compound, case, functional, remark, overall ΔE per removed atom [eV]
fluorinated (-111) facet of m-HfO2 carrying 18.3 F per square nanometre, "reaction Hf* + 4 F* + 3 Zn(C2H5)2(g) → Hf vacancy + HfF(C2H5)3(g) + 3 ZnF(C2H5)(g) at a top Hf atom (originally bonded to 6 F; already out on the surface, 6.3 Å from its lattice site), in a rebuilt form of the surface, 1.31 nm² cell", rev-vdW-DF2//r²SCAN+rVV10, "r2SCAN+rVV10 missed its lab check on which materials etch; the surface has many rebuilt forms, and lower ones may exist; the surface is metastable, as it has a lower form", 5.50
α-AlF3 (01-12) surface with one additional AlF3 unit on it, "reaction Al* + 3 F* + 3 Htfac(g) → Al(tfac)3(g) + 3 HF(g) (tfac = trifluoroacetylacetonate) at the added Al atom (originally bonded to 5 F), 1.92 nm² cell", rev-vdW-DF2//r²SCAN+rVV10, r2SCAN+rVV10 missed its lab check on which materials etch, 1.83